DFT results

Crystal, Symmetry, Case, Theory, Remark, Result
quartz (SiO2), P3_221, "Bi_Si, charge 0, spin 1/2, about C1 symmetry, nucleus: O with 2 Si at 1.59 to 1.60 Å, 2.54 Å from the atom with the most spin", PBEsol on HSE06 geometries, -, ¹⁷O A_iso -9.25 MHz; A_dip(¹⁷O) (A∥ = A_iso + 2A_dip) -2.97 MHz; e²qQ/h for ¹⁷O -4.86 MHz; spin density integrated over the atom's Voronoi cell 0.018 electrons
3C-SiC, -, "Bi_Si, charge state +1", PBEsol (partly with r²SCAN force constants) + T-matrix, "not checked against measurements; the defect's scattering is probably a little low; a charged defect's resonance can depend on the cell's size; from a small supercell, whose images affect the defect strongly", lowest phonon scattering resonance frequency (sharp or broad) from phase-shift analysis 3.4 THz